## N_O accompanied by added F near the interface of an a-SiO2 layer on a-InGaZnO4 (model #2), 1.5 Å into the amorphous InGaZnO4 from interface 1
r2SCAN meta-GGA results
remark: one site in one model; includes a wider rearrangement of the stack; not checked against measurements
energy to release F to an interstitial site 7.0 Å into amorphous InGaZnO4, Fermi level at mid-gap of amorphous InGaZnO4: 0.91 eV
E_bind (> 0 if bound) relative to interstitial F 7.0 Å into amorphous InGaZnO4, EF at CBM (a-InGaZnO4): 0.23 eV